First-principles data

Formula	Symmetry	System	Method	Remark	Result
a-Al$_2$O$_3$ (7.2 OH/nm²)	-	reaction PH3 → PH2* + H*, 1.11 nm² surface unit cell, gas-phase pressure of 10 Pa	transition-state theory on r2SCAN+rVV10	this method missed its lab check on sticking probabilities; includes a surface proton's move; one patch of a glass that a learned potential made; the slab has a lower form; with estimated vibrations	log10 A (s⁻¹), reaction from the adsorbed state, 250 °C 12.3; log10 of the surface reaction rate constant relative to the adsorbed state, k in s⁻¹, T = 250 °C -10.1
unsupported 2-cation-layer ZrO$_2$ (111) slab cleaved from the monoclinic P21/c phase	-	clean slab	r2SCAN+rVV10	the same calculation in HSE06 missed its lab check; the k-mesh can miss a band edge	IP (bulk VBM, average of both sides) 7.19 eV
Mo-substitutional La in freestanding ML 2H-MoS$_2$	-	-	rev-vdW-DF2	a further charge may be stable	most stable charge state for E$_F$ at midgap -1 e
pristine RuAl(110)	-	surface Al atom (bonded to 6 Ru and 3 Al, and to 2 C and Ru of the adsorbate; 0.1 Å below the adsorbate-free surface's top heavy atom) beside intact adsorbed tricarbonyl(2,3-dimethylbutadiene)ruthenium, surface coverage 1.00 nm⁻²	r2SCAN on r2SCAN+rVV10 geometries	at best metastable, as a reacted form is lower	ground-state q$_{Bader}$(Al) 2.07 e; q$_{Bader}$(Al) with the core hole (hole charge included) 0.82 e
bare Mo(110) slab	-	C atom (bonded to 3 H and In; one of 2 alike) of intact adsorbed InMe3, surface coverage 0.89 nm⁻²	r2SCAN on r2SCAN+rVV10 geometries	partly dissociated, with a bond stretched by over 18%; at best metastable, as a reacted form is lower	ground-state q$_{Bader}$(C) -0.36 e; q$_{Bader}$(C) with the core hole (hole charge included) -1.19 e; core-hole-induced increase in the adsorbate's Bader electron count (overestimates CT) 0.57
tetragonal Pd$_5$SnSi	P4/mmm, #123	r2SCAN-relaxed structure	DFT-r2SCAN	-	specific Sharvin conductance, (001) plane 0.277 ×10¹⁵ S/m²; specific Sharvin conductance, (100) plane 0.245 ×10¹⁵ S/m²; specific Sharvin conductance, (110) plane 0.257 ×10¹⁵ S/m²; specific Sharvin conductance, (101) plane 0.252 ×10¹⁵ S/m²; specific Sharvin conductance, (111) plane 0.252 ×10¹⁵ S/m²
the gas-phase ion-pair formation e⁻ + Sr(OH)2 → Sr(OH)⁺ + OH⁻ + e⁻	-	-	B2GP-PLYP-D3(BJ)//ωB97X-D3(BJ)	not checked against measurements	thermochemical threshold at 0 K 7.78 eV
w-AlN:Gd with Gd at 33.3% of cation sites	-	(0001)-oriented film at +3% biaxial strain, single Al$_{32}$Gd$_{16}$N$_{48}$ special quasirandom structure	r2SCAN+rVV10	-	mass density ρ 5.350 g/cm^3; ω$_{eff}$,⊥ of the polar phonons (⊥ c) 484 cm^-1; ω$_{eff}$,∥ of the polar phonons (∥ c) 411 cm^-1